Simulation summary

Task: estimate the r²SCAN result for Pd3MnCa2Sb4 (space group P-4m2).
Answer: relative change in magnetic moment per unit volumetric strain, (dM/M)/(dV/V) 0.35 and bulk modulus B 78.1 GPa

Q: What does r²SCAN give for Ir5Hf3B2 (space group P4/mbm)?
A: The formation energy per atom is -0.89 eV/atom.

Q: What does r2SCAN+rVV10 give for ordered SnTe0.25S0.75 (space group Pmn21)?
A: The mass per unit volume is 5.18 g/cc.

Task: estimate the r²SCAN result for Ru2CaSiP (space group I4mm).
Answer: number of electrons in occupied 4d states per Ru atom 7.6, barycentre of the filled part of the Ru 4d band referenced to the Fermi energy -2.67 eV, number of electrons in occupied 3p states per Si atom 2.8, barycentre of the filled part of the Si 3p band referenced to the Fermi energy -3.69 eV, number of electrons in occupied 3p states per P atom 3.6 and barycentre of the filled part of the P 3p band referenced to the Fermi energy -4.73 eV